formula	symmetry	method	remark	E_f [eV/atom]	experiment
HfSiTi	R3m, no. 160	PBE	doubtful: it includes the strain energy of another functional's geometry	-0.2	-
HfZrNb2N4	P-6m2	PBEsol	-	-1.6	-
β1-Ni3Si	-	MACE-MPA-0 (machine-learned potential)	-	-0.4	formation enthalpy -149 kJ/mol (298 K)
zincblende CdTe	-	MACE-MPA-0 (machine-learned potential)	-	-0.5	formation enthalpy -24 kcal/mol (300 K)
B4NP3	P-43m, no. 215	PBEsol	-	-0.3	-
AgMgSn	F-43m, no. 216	PET-OMAD-S (machine-learned potential)	-	-0.2	-
ordered Ge0.5Sn0.5S0.5Se0.5	R3m, no. 160	PBEsol	-	-0.3	-
C2Mo2NTa	P-3m1, no. 164	r2SCAN	-	-0.3	-
BeZnSeTe	R3m	PBEsol	-	-0.5	-
C2NbTi	P-3m1, no. 164	PBEsol	-	-0.4	-
C2TaV	P-6m2, no. 187	PBEsol	-	-0.4	-
Ga3Nb	I4/mmm, no. 139	LDA	-	-0.4	-